Within DFT (r2SCAN), Ti₂NiAs (P2₁/m, No. 11) is found to have a cell volume per atom of 14.8 A^3/atom.